DFT results

Formula & Case & Functional & Remark & Harmonic wavenumber (intensity-weighted mean) [cm-1] & Anharmonic wavenumber (Morse estimate) [cm-1] & Harmonic wavenumber with D in place of H [cm-1] \\
\hline
α-cristobalite SiO2(101) with 4.9 single silanols per nm² & band of the C-H stretch of CH bonded to two C and Hf (10 modes per cell) at the reacting site after the step O-H* + HfCp2Cl2 → O-Hf(C5H5)2Cl* + HCl, 1.6 nm² cell & r2SCAN+rVV10 & such values missed their lab check in r2SCAN+rVV10; the product may have lower forms & 3232 & 3108 & 2394 \\